At the rev-vdW-DF2 level, F-precovered Ru(0001) (11.8 F per nm²) with adsorbed H2O (cell cross-section 1.02 nm^2) shows a shortest adsorbate-to-substrate O–Ru bond distance of 2.10 angstrom and a d(O–H) in the adsorbate of 1.00 angstrom.